crystal	theory	remark	hopping diffusion barrier in the easiest direction [eV]
isolated Al_ad on H:Si(100)-(2×1) (one Si–H bond per dimer atom)	HSE06//r2SCAN+rVV10	the same calculation in r2SCAN+rVV10 missed its lab check on barriers; may depend on the cell and k-mesh	0.101
single Ru adatom on Ru(0001) with a 3:1 Ru:In mixed surface layer	RPBE	not checked against measurements; the added element's arrangement is assumed	1.291